{"formula": "KLu(SO4)2", "sg": "R-3", "xc": "r2SCAN", "enthalpy of formation [eV/atom]": -2.23}